With DFT-PBE, we obtain for NbAlN2 in P3m1, #156 (cell parameters taken from NbVN2) a D(E) averaged from about 0.2 eV below to about 0.2 eV above EF of 0.519 states/eV per atom, a mean Fermi velocity ⟨vF⟩ of 2.878 10⁵ m/s, a Drude plasma energy ħω_p averaged over directions of 3.327 eV, an ab-plane unscreened plasma frequency of 3.349 eV, a c-axis Drude plasma frequency of 3.283 eV and an orientation-averaged ρλ product of 14.33 10⁻¹⁶ Ω m².
Calculations on Al4PSbAs2 in I-4, #82 ((110) biaxial strain, ε = +2.4%) with hybrid DFT (HSE06) yield a calculated minimum direct band gap of 1.575 eV.
Calculations on TiSn3S7Te in R3m, #160 ((0001) biaxial strain, ε = +0.75%) with DFT-PBE yield a volume of 25 Å3/atom.
Calculations on Zn2Cr3SbO8 in C2/m, #12 with PBE+U yield a total magnetic moment per atom of 0.2 μB/atom.
With DFT-PBE, we obtain for Nb4CrGe in P4/mcc, #124 a volume of 17 Å3/atom.
With DFT-PBEsol, we obtain for FeSi in P6/mmm, #191 a total magnetic moment per atom of 0.6 μB/atom. In the lab, FeSi (phase not stated) shows a saturation moment per atom of 0.1 μB (5 K, disordered alloy, per Fe atom, magnetisation measurements).
With hybrid DFT (HSE06), we obtain for NaLaAsI in P4/mmm, #123 a calculated minimum direct band gap of 0.611 eV.
Calculations on CoCuIn in P3m1, #156 with DFT (r2SCAN) yield a calculated VBM–CBM gap of 0.0 eV.
With DFT-PBEsol, we obtain for WMo3N2 in Imm2 a lattice constant a of 4.181 Å, a cell length b of 4.208 Å, a lattice parameter c of 8.123 Å, a crystal density of 11.61 g/cm3, a mean NN distance of 2.098 Å and a smallest first-neighbour distance of tungsten of 2.086 Å.
Calculations on HfWO5 in I4mm, #107 with TPSS yield a calculated minimum direct band gap of 1.625 eV.
Calculations on cubic PbHfO3 in Pm-3m, #221 with PET-MAD-S 1.6 (machine-learned potential) yield a lowest zone-centre optic mode frequency (negative when imaginary) of -134.2 cm-1.
Calculations on NbVS5 in Pmn2_1, #31 with DFT (r2SCAN) (remark: doubtful: it relaxed to a cell whose proportions differ from the given one's by over 8%) yield a volume of 27 Å3/atom.
Calculations on SrAg4BaO4 in C2 with DFT-PBE yield a mh* (harmonic average over directions) of 0.759 m0.
Calculations on Cs2TeBrF6 in Fm-3m with SevenNet-0 (machine-learned potential) yield a ΔHf of -2.1 eV atom⁻¹.
Calculations on MgMnF4 in Cmmm, #65 (+1% uniaxial strain parallel to [010]) with BLYP+U yield a largest local spin magnetic moment μ_spin of 4.693 Bohr magnetons.
Calculations on Ba2TiSnO6 in P4/mmm, #123 with AM05 (remark: doubtful: it includes the strain energy of another functional's geometry) yield a ΔHf of -2.7 eV atom⁻¹.